Computed values

* hexagonal BN, N-on-B antisite, at the measured lattice, charge -1, spin 1/2, about Cs symmetry, nucleus: B with 3 N at 1.44 to 1.46 Å, 4.45 Å from the atom with the most spin, mean of 2 alike: PBEsol on HSE06 geometries (remark: a lower, rearranged state exists) a_iso(¹¹B) 2.14 MHz, b(¹¹B) (A∥ = a + 2b) 0.40 MHz, ¹¹B nuclear quadrupole coupling eQV_zz/h 3.36 MHz, site spin magnetisation (Voronoi-cell integration) 0.003 electrons